At the r²SCAN level, ThNiAs2 in P4/nmm shows a first-step mass gain due to Mg uptake of 2.8 %.
According to r²SCAN+rVV10 with HSE06 band edges, a tetragonal Ba₂ZrS₄(110)/tetragonal CuInS₂(101) heterostructure has a valence band offset of Ba₂ZrS₄ with respect to CuInS₂ of -0.630 eV and a conduction band offset of Ba₂ZrS₄ with respect to CuInS₂ of -0.457 eV.
At the r²SCAN+rVV10 with HSE06 band edges level, a cubic ZnGa₂O₄(100)/cubic MgRh₂O₄(100) heterostructure shows a valence band offset of ZnGa₂O₄ with respect to MgRh₂O₄ of -1.95 eV and a conduction band offset of ZnGa₂O₄ with respect to MgRh₂O₄ of -0.651 eV.
According to r²SCAN+rVV10, the cubic ScNiBi(110)/cubic InP(110) interface has a work of separation W_sep of 2.00 J/m^2, a minimum interfacial distance of 2.22 Å and an interface dipole Δ of -0.114 eV.
At the r²SCAN+rVV10 level, the orthorhombic BiNbO₄(010)/cubic GaP(110) interface shows a work of separation W_sep of 0.485 J/m^2, a minimum interfacial distance of 1.83 Å and an interface dipole Δ of -1.45 eV.
According to r²SCAN+rVV10, the 2D heterostructure HfS₂/PdS₂ has an interface binding energy of 14.4 meV/Å², a d_interlayer of 3.23 Å and an interface dipole Δ of 0.0769 eV.
According to r²SCAN+rVV10 with HSE06 band edges, a cubic SrHg(110) contact to rhombohedral MgAl₂Se₄(0001) (remark: this method failed a lab check: a barrier's change between two metals on one substrate) has a barrier height ΦBn of -0.179 eV and a barrier height ΦBp of 2.14 eV.
According to r²SCAN+rVV10 with HSE06 band edges, the 2D heterostructure MoSe₂/Bi₂Se₃ (remark: this method failed a lab check: barrier for holes) has a valence band offset of Bi₂Se₃ with respect to MoSe₂ of -0.665 eV.
According to r²SCAN+rVV10, the cubic Pt(100)/tetragonal PrSF(001) interface has a minimum interfacial distance of 2.39 Å and an interface dipole Δ of 0.967 eV.
At the r²SCAN+rVV10 level, the cubic Pt(111)/trigonal HfSe₂(0001) interface, coincidence cell 2 shows a minimum interfacial distance of 2.45 Å and an interface dipole Δ of 0.768 eV.
According to r²SCAN+rVV10 with HSE06 band edges, In(101) on ZnO(10−10) (wurtzite structure) has a barrier height ΦBn of -0.125 eV. Measurements on In on ZnO find a Schottky barrier for electrons of 0.3 eV (300 K, n-type, highest reported value).
At the r²SCAN+rVV10 level, Tl(0001) deposited on BaO(001) (rock salt structure) (remark: this method failed a lab check: a work of adhesion's change between two substrates) shows a work of separation W_sep of 0.550 J/m^2, a work of adhesion (lesser of the work of separation and twice the metal surface energy) of 0.554 J/m^2 and a Young contact angle θY of 79.5 degrees.
At the r²SCAN level, orthorhombic As4 La3 Th1 in Cmmm shows a modulus of elasticity in shear of 47 GPa and a modulus of elasticity of 118 GPa.
According to r²SCAN+rVV10, the hexagonal ScB₂(0001)/cubic SrTiO₃(100) interface, coincidence cell 3 (remark: this method failed a lab check: work of separation) has a work of separation W_sep of 2.74 J/m^2.
According to r²SCAN+rVV10, the tetragonal AuBr(001)/tetragonal CuInSe₂(110) interface has a work of separation W_sep of 0.174 J/m^2, a minimum interfacial distance of 3.35 Å and an interface dipole Δ of -0.0585 eV.
According to r²SCAN+rVV10, the cubic RhSi(110)/rhombohedral AlF₃(101̄4) interface has a minimum interfacial distance of 1.71 Å and an interface dipole Δ of -1.69 eV.
According to r²SCAN, the InGaP₂(110)/Ti₂AlC interface has an interfacial energy γ of -0.316 J/m^2.
According to r²SCAN+rVV10, P-421c Pd4S(110) on F-43m CdTe(110) (remark: this method failed a lab check: work of separation) has a work of separation W_sep of 1.76 J/m^2.
At the r²SCAN+rVV10 level, the tetragonal NbAs(103)/cubic Mg₂Sn(111) interface, coincidence cell 2 shows a minimum interfacial distance of 2.61 Å and an interface dipole Δ of 1.59 eV.
According to r²SCAN+rVV10, the cubic LaSe(100)/tetragonal HgCdTe₂(001) [zincblende (100)] interface has a minimum interfacial distance of 3.12 Å and an interface dipole Δ of -1.51 eV.
At the r²SCAN+rVV10 level, Fm-3m BaO(100) on I4/mmm Nd2O2Te(102) shows a work of separation W_sep of 0.884 J/m^2, a minimum interfacial distance of 2.37 Å and an interface dipole Δ of -1.30 eV.
At the r²SCAN+rVV10 level, Hf₃Te₂ (2L) shows a normal stiffness of 59.7 GPa/nm, a ks of 26.3 GPa/nm and a vertical distance between the layers' facing surface atoms of 3.08 Å.
According to r²SCAN+rVV10, the monoclinic YTaO₄(001)/hexagonal WS₂(0001) interface has a work of separation W_sep of 0.323 J/m^2, a minimum interfacial distance of 2.90 Å and an interface dipole Δ of 0.0893 eV.
According to r²SCAN, cubic N1 Zn3 Zr3 in Fd3̄m has a formation enthalpy of -0.85 eV per atom.